According to the study of a defect (r²SCAN+rVV10, against HSE06's band edges), interstitial Se in ordered GaSb₀.₇₅As₀.₂₅ [#215] has a defect's formation energy in mid-gap, under the growth that favours it of 2.28 eV.
According to the study of a defect (r²SCAN, against HSE06's band edges), interstitial Co in Zn2Ga2O5 [R3m] has a defect's formation energy in mid-gap, under the growth that favours it of 0.79 eV and an interstitial's formation energy in mid-gap, from its element of 0.79 eV.